crystal, space group, case, functional, lowest zone-center optical phonon frequency (negative if imaginary) [1/cm]
ScBN₂, R3m, using the InBN₂ cell parameters, PET-MAD-S 1.6 (machine-learned potential), -124.7
InCu, R3̄m, at a pressure of 20 GPa, DFT-PBE, 130.5